DFT results

Compound; Symmetry; System; Theory; Remark; Result
monoclinic Ga4 S7 Sn1; Pc; native S interstitial (Sᵢ), growth conditions most conducive to defect formation; r²SCAN with HSE06 band edges; further charges may be stable; "E_f(q = +2, E_F = E_VBM) -0.40 eV; E_f(q = +1, E_F = E_VBM) 0.73 eV; E_f(q = 0, E_F = E_VBM) 1.70 eV; E_f(q = -1, E_F = E_VBM) 3.82 eV; E_f(q = -2, E_F = E_VBM) 6.04 eV"
cubic ordered Ga₀.₇₅Al₀.₂₅Sb; P4̄3m; substitutional Mg on the Ga site (Mg_{Ga}), growth conditions most conducive to defect formation; r²SCAN+rVV10 with HSE06 band edges; -; "E_f(q = 0, E_F = E_VBM) 0.81 eV; E_f(q = -1, E_F = E_VBM) 0.83 eV"